short-circuited Al(111)/HfO2(111)/Al(111) capacitor with the film in the ferroelectric Pca2_1 phase, 6 cation planes thick, fcc Al strained to fit the film, abrupt single-domain model, polarization counted from cubic fluorite, at the interface that the polarization points toward by r²SCAN+rVV10 (remark: not checked against measurements) -> density of atomic contacts across the interface between film-side O and electrode-side Al 4.5 per nm², d_min(O_film–Al_electrode) 1.83 angstrom, avg. contact length, film O to electrode Al 1.84 angstrom, density of atomic contacts across the interface between film-side Hf and electrode-side Al 22.3 per nm², d_min(Hf_film–Al_electrode) 3.08 angstrom, avg. contact length, film Hf to electrode Al 3.28 angstrom